Calculated properties

## Zn4BeS5 (R3m), (11-20) face, 7.4 Å thick
HISS results
remark: doubtful: it includes the strain energy of another functional's geometry
surface energy: 0.48 J/m2

## IrFe3 (Pmmn), (100) face, 6.0 Å thick
PBEsol results
remark: doubtful
surface energy: 2.94 J/m2

## SnTl2HgI4 (C2/m), (010) face, 11.6 Å thick
MACE-MPA-0 (machine-learned potential) results
surface energy: 0.12 J/m2

## ZnBe2Te3 (Cc), (010) face, 6.1 Å thick
HSE06 results
surface energy: 0.38 J/m2

## LaS2 (Pnma), (100) surface, 4.0 Å film
HSE06 results
surface energy: 0.40 J/m2

## In2ZnSc (Cmcm), (001) face, 7.4 Å thick
PET-OMat-S (machine-learned potential) results
surface energy: 0.65 J/m2

## Mn3Ni (P63/mmc), (0001) surface, 3.9 Å film
r2SCAN results
surface energy: 2.98 J/m2

## Ir3Ga2Al (P4/mmm), (101) surface, 8.6 Å film
HSEsol results
remark: doubtful: it includes the strain energy of another functional's geometry
surface energy: 2.46 J/m2

## Pd3Pt3Rh (R-3), (0001) face, 9.0 Å thick
BEEF-vdW results
remark: doubtful: it includes the strain energy of another functional's geometry
surface energy: 1.46 J/m2

## In2TaTi3C2 (P3m1), (11-20) face, 4.7 Å thick
r2SCAN+SOC results
remark: doubtful: it includes the strain energy of another functional's geometry
surface energy: 2.31 J/m2

## Zn4Rh2Y (P42/mnm), (001) face, 10.3 Å thick
PBEsol results
surface energy: 1.45 J/m2

## Ru5TaSi4 (P4/mmm), (101) face, 8.6 Å thick
HSE06 results
remark: doubtful: it includes the strain energy of another functional's geometry
surface energy: 2.81 J/m2

## Ir4Ru (I4/m), (110) face, 17.1 Å thick
SCAN+rVV10 results
remark: doubtful: it includes the strain energy of another functional's geometry
surface energy: 3.93 J/m2

## In3NiPd (P-3m1), (11-20) face, 8.9 Å thick
MACE-MPA-0 (machine-learned potential) results
surface energy: 0.75 J/m2

## In2CdGeAs4 (I-42m), (100) face, 15.1 Å thick
r2SCAN results
surface energy: 1.04 J/m2

## MgO (P63mc), (11-20) face, 8.1 Å thick
LDA results
remark: doubtful: it includes the strain energy of another functional's geometry
surface energy: 1.56 J/m2
experimental value: MgO (Fm-3m): mean surface energy 1 J/m² (298 K)